DFT results

## V3O4 (Fd-3m), +1.2% biaxial strain in the (001) plane
MACE-MPA-0 (machine-learned potential) results
strain energy per atom: 1.592 meV atom⁻¹
average in-plane normal stress (+ tensile, − compressive): 1.820 GPa

## 4H-silicon carbide, -2.4% (0001) biaxial strain
SevenNet-0 (machine-learned potential) results
strain energy per atom: 19.58 meV atom⁻¹
average in-plane normal stress (+ tensile, − compressive): -13.07 GPa

## body-centered tetragonal tin (I4/mmm), +2.4% (110) biaxial strain
GFN1-xTB (tight binding) results
remark: doubtful: it relaxed to a cell whose proportions differ from the given one's by over 8%
strain energy per atom: 9.027 meV atom⁻¹
average in-plane normal stress (+ tensile, − compressive): 2.440 GPa

## SrHfNi4Si4 (C2/m), +1.5% biaxial strain in the (010) plane
MACE-MPA-0 (machine-learned potential) results
strain energy per atom: 4.417 meV atom⁻¹
average in-plane normal stress (+ tensile, − compressive): 3.077 GPa

## Zr3TiN4 (R-3m), -3% biaxial strain in the (0001) plane
PET-OMat-S (machine-learned potential) results
strain energy per atom: 28.15 meV atom⁻¹
average in-plane normal stress (+ tensile, − compressive): -13.53 GPa

## SnGeSi2O8 (Imm2), -2% biaxial strain in the (010) plane
SevenNet-0 (machine-learned potential) results
strain energy per atom: 15.89 meV atom⁻¹
average in-plane normal stress (+ tensile, − compressive): -13.84 GPa

## Cd1 Mg1 S3 Zn1 (P3m1), +1.2% (0001) biaxial strain
PET-OMat-S+D3(BJ) (machine-learned potential) results
strain energy per atom: 2.182 meV atom⁻¹
average in-plane normal stress (+ tensile, − compressive): 1.279 GPa

## Co6 Ni1 Pt1 (P-6m2), uniaxial strain ∥ [11-20]: +2%, transverse dimensions constant
PET-OMat-S (machine-learned potential) results
strain energy per atom: 4.053 meV atom⁻¹
tension-positive uniaxial stress: 5.523 GPa

## Cd1 In4 O8 Zn1 (F-43m), -0.75% [001] uniaxial strain
DFT (PBEsol) results
strain energy per atom: 0.225 meV atom⁻¹
tension-positive uniaxial stress: -0.725 GPa

## SnGe3S4 (C2/m), -3% biaxial strain in the (001) plane, other dimensions held
DFT (r2SCAN) results
strain energy per atom: 19.99 meV atom⁻¹
average in-plane normal stress (+ tensile, − compressive): -5.221 GPa

## Au1 Cu1 In2 O4 (C2/m), -1.6% [100] uniaxial strain
MACE-MPA-0+D3(BJ) (machine-learned potential) results
strain energy per atom: 1.850 meV atom⁻¹
tension-positive uniaxial stress: -2.443 GPa

## zinc-blende gallium arsenide, -3% [001] uniaxial strain
WC results
strain energy per atom: 4.910 meV atom⁻¹
tension-positive uniaxial stress: -2.200 GPa

## ordered Ga0.5Al0.5As (P3m1), -2% (0001) biaxial strain
AM05 results
strain energy per atom: 9.914 meV atom⁻¹
average in-plane normal stress (+ tensile, − compressive): -3.474 GPa

## ordered Cd0.5Hg0.5Te (P3m1), under +3.6% shear between [11-20] and [1-100]
Stillinger-Weber (force field) results
strain energy per atom: 2.369 meV atom⁻¹
σ_shear: 0.625 GPa

## cubic perovskite lanthanum aluminate, +0.8% (001) biaxial strain
r2SCAN+D4 results
strain energy per atom: 1.563 meV atom⁻¹
average in-plane normal stress (+ tensile, − compressive): 3.160 GPa

## ordered Si2.75Ge0.25N4 (P1), -1% [001] uniaxial strain
DFT (PBEsol) results
strain energy per atom: 1.131 meV atom⁻¹
tension-positive uniaxial stress: -3.253 GPa

## ordered Al2S1.5Se1.5 (P2/m), +1.5% [100] uniaxial strain
PBE+D3(BJ) results
strain energy per atom: 1.706 meV atom⁻¹
tension-positive uniaxial stress: 1.867 GPa

## Fe1 Ga2 Te4 (P-42m), +2% (001) biaxial strain
SevenNet-0 (machine-learned potential) results
remark: not the ground state
strain energy per atom: 2.648 meV atom⁻¹
average in-plane normal stress (+ tensile, − compressive): 0.688 GPa

## delta′-Ti2N (I41/amd), -2% biaxial strain in the (001) plane
GFN1-xTB (tight binding) results
strain energy per atom: 6.905 meV atom⁻¹
average in-plane normal stress (+ tensile, − compressive): -4.978 GPa

## Ge3Si (P3m1), -1.5% biaxial strain in the (0001) plane
Tersoff (force field) results
strain energy per atom: 5.896 meV atom⁻¹
average in-plane normal stress (+ tensile, − compressive): -2.982 GPa

## tetragonal BaCu2S2, +1% [100] uniaxial strain
DFT (PBEsol) results
strain energy per atom: 0.648 meV atom⁻¹
tension-positive uniaxial stress: 1.223 GPa

## Al4 As4 In3 P3 (R3m), +1.6% [0001] uniaxial strain
DFT (PBEsol) results
strain energy per atom: 2.212 meV atom⁻¹
tension-positive uniaxial stress: 1.861 GPa

## HgZnSSe (R3m), +3% biaxial strain in the (0001) plane
DFT (LDA) results
strain energy per atom: 14.46 meV atom⁻¹
average in-plane normal stress (+ tensile, − compressive): 3.254 GPa

## Ba2 Nb1 O6 Sc1 (Pmm2), -1.2% (010) biaxial strain
CHGNet 0.3.0 (machine-learned potential) results
strain energy per atom: 3.384 meV atom⁻¹
average in-plane normal stress (+ tensile, − compressive): -3.185 GPa

## Ga1 Lu1 O3 (P63/mmc), ε_biax = +1% in the (0001) plane, all other strains zero
DFT (LDA) results
remark: doubtful: it includes the strain energy of another functional's geometry
strain energy per atom: 6.980 meV atom⁻¹

## Ag7 In3 (P3m1), -0.8% [0001] uniaxial strain
PET-MAD-S 1.6 (machine-learned potential) results
strain energy per atom: 0.224 meV atom⁻¹
tension-positive uniaxial stress: -0.434 GPa

## Na9Ga4 (Cmcm), -4.5% biaxial strain in the (001) plane
DFT (r2SCAN) results
remark: doubtful
strain energy per atom: 17.12 meV atom⁻¹

## As2 La1 Li1 V1 (Pmmm), ε_biax = +3.6% in the (100) plane, all other strains zero
DFT (PBEsol) results
remark: doubtful
strain energy per atom: 21.98 meV atom⁻¹

## Ni4GeSi3 (Pm), +1.5% shear strain between [100] and [001]
PET-OMat-S (machine-learned potential) results
strain energy per atom: 1.064 meV atom⁻¹
σ_shear: 1.795 GPa

## WSSe, sheet, -1.5% biaxial strain in its plane
MACE-MPA-0 (machine-learned potential) results
strain energy per atom: 6.220 meV atom⁻¹
avg. in-plane σ2D (tension > 0): -2.250 N/m

## C, sheet, +1.5% uniaxial strain along a shortest lattice vector
LCBOP (force field) results
strain energy per atom: 5.572 meV atom⁻¹
in-plane uniaxial stress (+ tensile, − compressive): 4.474 N/m

## CuPt-ordered In2AsSb (R3m), +1.2% shear strain between [1-100] and [11-20]
DFT (LDA) results
strain energy per atom: 0.332 meV atom⁻¹
σ_shear: 0.271 GPa